wurtzite AlN (P63mc), Y on Al's site next to a vacancy of Al, charge -2, spin 1/2, about Cs symmetry, nucleus: N with 3 Al at 1.86 Å, with the most spin; r2SCAN on HSE06 geometries; quadrupolar coupling constant CQ for nitrogen-14: 4.84 MHz; atomic spin population (Voronoi partitioning): 0.745 electrons